Calculations on Cs5USe5 [C2/m, no. 12] with r2SCAN+rVV10 yield an electron effective mass along the b axis of 1.5 m₀.
With r2SCAN, we obtain for BaPt4Sn4 [P42/n] a total DOS at the Fermi energy calculated with SOC of 0.34 per eV per atom.
Calculations on PaCuGe [P-6m2, no. 187] with r2SCAN yield a real part ε_1 of the complex permittivity for 633 nm light of -0.22 and an ε″(633 nm) of 28.
Calculations on In2SnMoO8 [Cmmm, no. 65] with r2SCAN yield an energy separation ΔE to the next valence band of 0.39 eV.
With r2SCAN, we obtain for MgMnPtO6 [P-31c, no. 163] a modulus of the Mn atomic spin moment with SO coupling of 2.38 Bohr magnetons, a modulus of the Pt atomic spin moment with SO coupling of 0.25 Bohr magnetons, a modulus of the O atomic spin moment with SO coupling of 0.20 Bohr magnetons and a net μ_spin (SOC) of 1.10 μB per formula unit.
With r2SCAN+rVV10, we obtain for Rb4MnS4 [P42/nmc, no. 137] a density of 3.08 g/cm3.
With r2SCAN, we obtain for Y2Fe3Al9 [C2/c, no. 15] an average Bader volume of Y of 15.5 Å^3, an average Bader volume of Fe of 24.6 Å^3 and an average Bader volume of Al of 13.6 Å^3.
Calculations on Y2RhIr4B4 [Fmmm, no. 69] with r2SCAN yield a ħω_p (intraband, unscreened) of 3.09 eV, a minimum unscreened ħω_p over polarizations of 2.43 eV, an energy of the lowest-lying plasmon of 17.18 eV, a solar energy absorption of an opaque layer of 49 %, a visible transmittance T_vis at a film thickness of 10 nm of 23 % and a width of the hyperbolic frequency range of 0.00 eV.